First-principles data

A Cu-for-Ca substitution in Ca₂Al₂O₅ in Ima2 (1 out of 8) was studied in r2SCAN+D3(BJ), where its substitution energy equals 6.46 eV.
Within r²SCAN, Rh₂CuAl₈ in C2/m is found to have a volume of 14.9 Å³ per atom.
Within r²SCAN, a neutral Co monovacancy in TiCoPtGa in R3m (pure-element reservoirs, 32-atom supercell) is found to have a defect formation energy of 0.06 eV.
Within HSE, As substituting for Te (site 2 of 6) in a sheet of Bi5SbS3Te6 (1 in 12) is found to have a calculated widest gap near the Fermi level of 1.026 eV and a calculated gap between filled and empty levels of 0.000 eV.
Sc₃Ru₂Au in P4/mmm was studied in optB88-vdW, where its calculated band gap equals 0.00 eV.
Within BEEF-vdW, Sc₂C in R3̄m (remark: doubtful: it includes the strain energy of another functional's geometry) is found to have an energy of formation of -0.51 eV per atom.
Within GGA-PBEsol, the (101̄0) surface plane of FeCoSi in P6̄2m (15.2 Å thick film) is found to have a net moment of 0.94 μB per atom.
Nb substituting for Ti in rock-salt TiC in Fm-3m (1 in 27) was studied in GGA-PBEsol, where its density of states within about 0.4 eV of the Fermi level equals 0.167 states/eV per atom.